Simulation summary

Formula	System	Method	Remark	Quadrupole coupling C_Q of ¹⁷O [MHz]
amorphous InGaZnO₄ with a low mass density of 5.24 g cm⁻³	O atom (bonded to 3 In and 1 Zn; 3.86 Å from the defect) at interstitial H (charge -1; as H on metal; nearest metals Zn at 1.6 Å, Zn at 2.6 Å, Ga at 2.7 Å, Zn at 3.1 Å and In at 3.1 Å)	LAK on r2SCAN geometries	such values missed their lab check; a learned potential made the glass; usually not the lowest form at this charge; the sign means little, as η is near 1	2.27